First-principles data

Calculations on the gas-phase reaction SnH3Ph → SnH2 + C6H6 with PBE0-D3(BJ) (remark: not checked against measurements) yield a ΔS of reaction at T = 298 K and p = 1 bar of 130 J/(mol K).
With ωB97X-D3(BJ), we obtain for the gas-phase oxidative addition CoCl2 + HI → CoHCl2I (remark: spin-contaminated; a species has a lower, rearranged form) a molar reaction entropy ΔrS at T = 298 K and p = 1 bar of -111.0 J/(mol K) and a vibrational zero-point term in ΔrH of 3.1 kJ mol⁻¹.
With ωB97X-D3(BJ), we obtain for the gas-phase ligand exchange MoO2(acac)2 + BCl3 → MoO2(acac)Cl + BCl2OC(CH3)(CHC(CH3)(O)) (acac: acetylacetonate) a molar reaction entropy ΔrS at T = 298 K and p = 1 bar of 16.4 J/(mol K) and a vibrational zero-point term in ΔrH of 4.1 kJ mol⁻¹.
With ωB97X-D3(BJ), we obtain for the gas-phase ligand exchange Ir(hfac)(CO)2 + AlCl3 → IrCl(CO)2 + Al(hfac)Cl2 (hfac: hexafluoroacetylacetonate) a molar reaction entropy ΔrS at T = 298 K and p = 1 bar of 20.3 J/(mol K) and a vibrational zero-point term in ΔrH of -0.6 kJ mol⁻¹.
Calculations on the gas-phase ligand exchange GeCl2(CH3)2 + Al(CH3)3 → GeCl(CH3)3 + Al(CH3)2Cl with ωB97X-D3(BJ) yield a molar reaction entropy ΔrS at T = 298 K and p = 1 bar of 0.0 J/(mol K) and a vibrational zero-point term in ΔrH of 4.3 kJ mol⁻¹.
With ωB97X-D3(BJ), we obtain for the formation of Pt(SiHCl2)Cl(CO)2 from PtCl2(CO)2 and SiHCl via gas-phase insertion a molar reaction entropy ΔrS at T = 298 K and p = 1 bar of -160.9 J/(mol K) and a vibrational zero-point term in ΔrH of 9.5 kJ mol⁻¹.
With ωB97X-D3(BJ), we obtain for the gas-phase protolysis Mo(NH2)Cl4 + NH3 → Mo(NH2)2Cl3 + HCl a molar reaction entropy ΔrS at T = 298 K and p = 1 bar of -10.7 J/(mol K) and a vibrational zero-point term in ΔrH of -5.9 kJ mol⁻¹.
Calculations on the protonolysis reaction TiBr2I2(g) + HI(g) → TiBrI3(g) + HBr(g) with ωB97X-D3(BJ) yield a molar reaction entropy ΔrS at T = 298 K and p = 1 bar of -5.7 J/(mol K) and a vibrational zero-point term in ΔrH of 1.3 kJ mol⁻¹.
Calculations on the gas-phase reaction RhCl(PF3)2 + H2 → RhH(PF3)2 + HCl with PBE0-D3(BJ) (remark: not checked against measurements) yield a ΔS of reaction at T = 298 K and p = 1 bar of 36 J/(mol K).
Calculations on the gas-phase protolysis Ir(MeCp)(chd) + HBr → Ir(chd)Br + MeCpH (MeCpH: 1-methylcyclopentadiene, chd: 1,3-cyclohexadiene) with ωB97X-D3(BJ) yield a molar reaction entropy ΔrS at T = 298 K and p = 1 bar of 51.0 J/(mol K) and a vibrational zero-point term in ΔrH of 8.5 kJ mol⁻¹.
With ωB97X-D3(BJ), we obtain for the gas-phase ligand exchange IrCl3 + SiH2Cl2 → IrHCl2 + SiHCl3 a molar reaction entropy ΔrS at T = 298 K and p = 1 bar of -5.8 J/(mol K) and a vibrational zero-point term in ΔrH of -1.9 kJ mol⁻¹.
Calculations on the protonolysis reaction Sn(CH3)3F(g) + HF(g) → Sn(CH3)2F2(g) + CH4(g) with ωB97X-D3(BJ) yield a molar reaction entropy ΔrS at T = 298 K and p = 1 bar of -2.6 J/(mol K) and a vibrational zero-point term in ΔrH of 4.3 kJ mol⁻¹.
Calculations on the vapor-phase ligand metathesis of WOF4 with SiH(CH3)3 giving WH(O)F3 and SiF(CH3)3 with ωB97X-D3(BJ) yield a molar reaction entropy ΔrS at T = 298 K and p = 1 bar of 16.3 J/(mol K) and a vibrational zero-point term in ΔrH of -0.5 kJ mol⁻¹.
With ωB97X-D3(BJ), we obtain for the gas-phase silylation MoF5 + SiH2Cl2 → Mo(SiHCl2)F4 + HF a molar reaction entropy ΔrS at T = 298 K and p = 1 bar of -15.4 J/(mol K) and a vibrational zero-point term in ΔrH of -1.1 kJ mol⁻¹.
Calculations on the protonolysis reaction RhCl(CO)2(g) + CH3OH(g) → Rh(CH3O)(CO)2(g) + HCl(g) with ωB97X-D3(BJ) yield a molar reaction entropy ΔrS at T = 298 K and p = 1 bar of -15.1 J/(mol K).
Calculations on the gas-phase reaction ZrCp(OH)3 → ZrCp(OH)2 + OH with PBE0-D3(BJ) (remark: not checked against measurements) yield a ΔS of reaction at T = 298 K and p = 1 bar of 147 J/(mol K).